Computed values

Within r2SCAN, orthorhombic ZrO2 [Pnma] is found to have a hole effective mass along [001] of 2.2 m_e, a hole effective mass along a of 2.8 m_e and a mh* along b of 2.9 m_e.
Within r²SCAN+rVV10, rhombohedral Rb4Y3USe8 [R-3m] is found to have an electron occupation of the 4p subshell per selenium atom of 4.9 and an occupied Se 4p band centre relative to the VBM of -3.48 eV.
Within HSE06, trigonal La2SiBr2 [P-3m1] is found to have a calculated Eg^dir of 0.73 eV and a calculated band gap including spin-orbit coupling of 0.58 eV.
cubic RuRhAlSi [F-43m] was studied in r2SCAN, where its minimum rhodium–aluminum bond distance d_min equals 2.55 Å, its minimum ruthenium–aluminum bond distance d_min equals 2.55 Å and its minimum ruthenium–silicon bond distance d_min equals 2.55 Å.
tetragonal Ag2MgInTe4 [I-4] was studied in r²SCAN+rVV10, where its absorption cross section per unit volume of a small sphere in water from 400 to 700 nm equals 6.7 μm²/μm³ and its absorption cross section per unit volume of a small sphere in water from 700 to 1350 nm equals 12 μm²/μm³.
orthorhombic Sc2Ru3Ga3 [Pmmm] was studied in r2SCAN, where its electron occupation of the 4p subshell per gallium atom equals 2.2 and its band center ε_4p − EF of occupied Ga states equals -3.48 eV.
Within r2SCAN, hexagonal NaTaSeS [P63mc] is found to have an in-plane (ab) electron effective mass of 0.71 m_e and an electron effective mass along c of 0.37 m_e.
rhombohedral KTl2Sc3F12 [R-3m] was studied in r2SCAN, where its electron occupation of the 3p subshell per potassium atom equals 6.0, its occupied K 3p band centre relative to the VBM equals -10.51 eV, its electron occupation of the 6s subshell per thallium atom equals 1.9, its occupied Tl 6s band centre relative to the VBM equals -1.40 eV, its electron occupation of the 6p subshell per thallium atom equals 0.4 and its occupied Tl 6p band centre relative to the VBM equals -2.16 eV.
Within r2SCAN, monoclinic Y2Cr2C3 [C2/m] (remark: metallic, and in good metals electrons carry most of the heat) is found to have a bulk modulus divided by modulus of rigidity of 1.98, a longitudinal sound velocity of 6.79 km s⁻¹, a transverse sound velocity of 3.73 km s⁻¹, a Debye sound velocity vD of 4.16 km s⁻¹, a Debye temperature TD of 520 K and a minimum phonon thermal conductivity of 1.4 W/m-K.
Within r2SCAN, Cd4BeS5 [I-4] is found to have an ab-plane hole mass of 0.98 m_e and a hole effective mass along [001] of 1.1 m_e.
hexagonal Zr3PtCu2Al3 [P-62m] was studied in r2SCAN, where its incompressibility equals 142 GPa.
tetragonal ZrTi2Ga [P4/mmm] was studied in r2SCAN, where its Ti NQCC (absolute value) equals 14.5 MHz, its highest NQR transition frequency for Ti equals 3.09 MHz, its principal component of the electric field gradient at the gallium site equals 1.74 ×10²¹ V/m², its asymmetry parameter η of the Ga EFG tensor equals 0.00, its Ga NQCC (absolute value) equals 7.21 MHz and its highest NQR transition frequency for Ga equals 3.60 MHz.